DFT results

tetragonal SnPb2Ge [No. 115], -3% strain along [110], no Poisson relaxation
functional: DFT-r2SCAN
calculated band gap: 0.0 eV

monoclinic Mo5TaN6 [No. 12], +1% equibiaxial strain in (001)
functional: MACE-MPA-0 (machine-learned potential)
volume: 10 Å³/atom

orthorhombic TiZrBa2O6 [No. 38]
functional: DFT-HSE06
calculated smallest direct gap: 4.703 eV

tetragonal SnMgO2 [No. 99], lattice fixed to that of CdSnO2
functional: vdW-DF2
calculated band gap: 1.7 eV